Computed values

r2SCAN+rVV10 gives calcite-type InBO3 a density of 5.54 g/cm³, an energy above competing phases of -95 meV/atom and a cohesive energy of 5.81 eV/atom.
r2SCAN+rVV10 gives Ag5Al3Se6I2 (I-43m) a density of 5.35 g/cm³, an energy above competing phases of 30 meV/atom and a cohesive energy of 3.45 eV/atom.
In the lab, CdSnAs2 (chalcopyrite, I-42d) shows a density of 5.72 g/cm³. r2SCAN+rVV10 predicts that CdSnAs2 (R3m, No. 160) has a density of 5.60 g/cm³, an energy above competing phases of 68 meV/atom, a cohesive energy of 2.84 eV/atom and a states at Fermi level of 0.12 per eV per atom.
DFT-PBEsol gives LaB2C2 (P4/mbm) a density of 5.41 g/cm³, an energy above competing phases of -75 meV/atom and a states at Fermi level of 0.19 per eV per atom.
DFT-r2SCAN predicts that Ag14Hg7RuSi6O28 (C2, No. 5) has a density of 7.40 g/cm³, a cohesive energy of 3.91 eV/atom and a states at Fermi level of 0.05 per eV per atom.
DFT-r2SCAN gives Ti4GaGe3Sb3Te (P4/nmm) a density of 7.09 g/cm³, an energy above competing phases of 71 meV/atom, a cohesive energy of 4.05 eV/atom and a states at Fermi level of 0.45 per eV per atom.
DFT-r2SCAN gives pyrite-type GeN2 (Pa-3, No. 205) a density of 6.53 g/cm³, an energy above competing phases of 325 meV/atom and a cohesive energy of 4.29 eV/atom.
DFT-r2SCAN gives La2OTe2 (Ibam, No. 72) a density of 6.40 g/cm³, an energy above competing phases of 46 meV/atom and a cohesive energy of 5.60 eV/atom.
DFT-r2SCAN gives HfTi2Nb2Sn2B8 (P-6m2, No. 187) a density of 7.54 g/cm³, an energy above competing phases of 96 meV/atom, a cohesive energy of 6.43 eV/atom and a states at Fermi level of 0.27 per eV per atom.
r2SCAN+U+rVV10 gives Mn3O2(TeO3)2 (C2) a density of 5.18 g/cm³.
DFT-r2SCAN predicts that Ti9Ni7Ge8 (Pm, No. 6) has a density of 7.00 g/cm³, an energy above competing phases of 88 meV/atom, a cohesive energy of 5.06 eV/atom and a states at Fermi level of 0.46 per eV per atom.
r2SCAN+rVV10 predicts that CuMg3AlTe5 (P21) has a density of 4.32 g/cm³, an energy above competing phases of 26 meV/atom and a cohesive energy of 3.33 eV/atom.
DFT-r2SCAN gives Y12Hf11WN24 (P-3m1, No. 164) a density of 9.61 g/cm³, a cohesive energy of 6.94 eV/atom and a states at Fermi level of 0.23 per eV per atom.
DFT-r2SCAN gives ordered RbHg0.5Cd0.5F3 (I4/m, No. 87) a density of 5.62 g/cm³, an energy above competing phases of 2 meV/atom and a cohesive energy of 3.27 eV/atom.
Experiment gives Hg(NO3)2 (phase not stated) a density of 4.3 g/cm³ (298 K). r2SCAN+D4 gives Hg(NO3)2 (P4_2/nmc, No. 137) a density of 4.09 g/cm³ and an energy above competing phases of 41 meV/atom.
DFT-r2SCAN gives FePd8 (Immm, No. 71) a density of 11.38 g/cm³, an energy above competing phases of 17 meV/atom, a cohesive energy of 4.25 eV/atom and a states at Fermi level of 0.91 per eV per atom.
r2SCAN+rVV10 gives Na3La4AgTe8 (R3m) a density of 5.34 g/cm³, an energy above competing phases of 34 meV/atom and a cohesive energy of 4.21 eV/atom.
r2SCAN+U predicts that FeTaO4 (I41md) has a density of 7.47 g/cm³ and an energy above competing phases of 19 meV/atom.
DFT-r2SCAN predicts that Nb9C6Sb2 (P-31m, No. 162) has a density of 7.60 g/cm³, an energy above competing phases of 160 meV/atom, a cohesive energy of 6.86 eV/atom and a states at Fermi level of 0.64 per eV per atom.
DFT-r2SCAN gives Ta2Ru8Ga7Ge (Amm2, No. 38) a density of 11.27 g/cm³, an energy above competing phases of 36 meV/atom and a states at Fermi level of 0.19 per eV per atom.
r2SCAN+rVV10 gives HoNb4Se8 (P63/mmc) a density of 6.56 g/cm³, an energy above competing phases of -6 meV/atom and a states at Fermi level of 0.31 per eV per atom.
DFT-r2SCAN predicts that MgHfF6 (R-3, No. 148) has a density of 4.38 g/cm³, an energy above competing phases of -10 meV/atom and a cohesive energy of 5.66 eV/atom.
DFT-r2SCAN predicts that Zn3Ga4Al3Ge3N13 (P21) has a density of 5.48 g/cm³, an energy above competing phases of 9 meV/atom and a cohesive energy of 4.59 eV/atom.
r2SCAN+rVV10 gives GdIn6GaSe20 (P1, No. 1) a density of 5.25 g/cm³, an energy above competing phases of 72 meV/atom and a cohesive energy of 3.31 eV/atom.